Simulation summary

r²SCAN run on Y8O5N in C222, orthorhombic finished: average nearest-neighbor distance around O (CN = 6) = 2.427 Å